Computed values

Within r²SCAN on HSE06 geometries, the (Be_{Ga}–Fe_{Ga}) defect complex in GaN (charge 0, spin 3, about C1 symmetry, nucleus: Ga with 4 N at 1.94 to 1.96 Å, 3.22 Å from the atom with the most spin) (remark: a state with opposed spins is lower; not HSE06's ground state; the isotropic part lacks core polarization; in a test radical the isotropic part was over 25% off the all-electron value) is found to have a ⁶⁹Ga isotropic hyperfine coupling of 6.84 MHz and an axial hyperfine coupling constant b of ⁶⁹Ga (with A∥ = a + 2b) of 0.87 MHz.